DFT results

Task: estimate the r2SCAN result for a (1 0 0)-oriented t-hafnium(IV) oxide surface (14.1 Å film).
Answer: surface energy 1.28 J/m²

When VC (Fm-3m) is measured, the mean surface energy is 1.35 J/m².
Task: estimate the PBEsol result for a (0 0 1)-oriented cubic vanadium(IV) carbide surface (8.2 Å film).
Answer: surface energy 1.49 J/m²

Q: What does PW91 give for a (1 1 0)-oriented bcc strontium surface (9.9 Å film) (remark: doubtful: it includes the strain energy of another functional's geometry)?
A: The surface energy is 0.36 J/m².

Q: What does optB88-vdW give for a (0 0 1)-oriented SnAgAu₂ surface (Cmcm, no. 63) (9.8 Å film) (remark: doubtful: it includes the strain energy of another functional's geometry)?
A: The surface energy is 0.59 J/m².

Q: What does WC give for a (0 0 1)-oriented Sn₂AgLi₂ surface (I4₁/amd, no. 141) (14.9 Å film) (remark: doubtful: it includes the strain energy of another functional's geometry)?
A: The surface energy is 1.12 J/m².

Q: What does RPBE give for the (1 1 0) surface plane of ZrTiO₄ (zirconium titanate) (Pmc2₁, no. 26) (7.2 Å film) (remark: doubtful: it includes the strain energy of another functional's geometry)?
A: The surface energy is 0.32 J/m².

Task: estimate the AM05 result for the (0 0 1) surface plane of TiN (titanium(III) nitride) (10.5 Å film) (remark: doubtful: it includes the strain energy of another functional's geometry).
Answer: surface energy 1.46 J/m²

Task: estimate the r2SCAN result for the (0001) surface of WSn2 (P6222) (7.5 Å film).
Answer: surface energy 1.06 J/m²

Task: estimate the MACE-MPA-0+D3(BJ) (machine-learned potential) result for a (112̄0)-oriented Sn₂K₂AsSb surface (P3m1, no. 156) (6.5 Å film).
Answer: surface energy 0.51 J/m²

Q: What does LDA give for the (001) surface of AuZr2 (I4/mmm) (11.4 Å film)?
A: The surface energy is 2.47 J/m².

Q: What does PBE give for a (0 0 1)-oriented Cu₃Ni₂ surface (C2/m, no. 12) (4.0 Å film)?
A: The surface energy is 2.26 J/m².

In the lab, Cd (phase not stated) shows a mean surface energy of 0.675 J/m² (563 to 573 K).
Q: What does PBE give for a (0001)-oriented hcp elemental cadmium surface (13.2 Å film)?
A: The surface energy is 0.22 J/m².

Task: estimate the MACE-MPA-0 (machine-learned potential) result for a (0 1 0)-oriented La₄S₅O surface (Cm, no. 8) (8.6 Å film).
Answer: surface energy 0.60 J/m²

Experimentally, the (110) surface of GaAs (F-43m) has a surface energy of 0.86 J/m² (zinc-blende, (110) face).
Q: What does r²SCAN+D3(BJ)+SOC give for the (110) surface of zinc-blende GaAs (F-43m) (4.1 Å film) (remark: doubtful: it includes the strain energy of another functional's geometry)?
A: The surface energy is 0.68 J/m².

Task: estimate the EAM (force field) result for a (1 0 1)-oriented L10 PtPd surface (9.0 Å film).
Answer: surface energy 1.90 J/m²

Q: What does RPBE give for the (0 1 0) surface plane of ZrP₂ (zirconium diphosphide) (Pnma, no. 62) (7.0 Å film) (remark: doubtful: it includes the strain energy of another functional's geometry)?
A: The surface energy is 1.25 J/m².